tetragonal In5Pb2Te2 (No. 129), compare: mixture | RPBE against the same mixture relaxed again | E_RPBE(compound) − E_RPBE(competing-phase mixture) 32 meV per atom
tetragonal NiZnAl4 (No. 125), (210) facet, spin polarization neglected | DFT (r2SCAN) | specific surface energy 1.23 J/m^2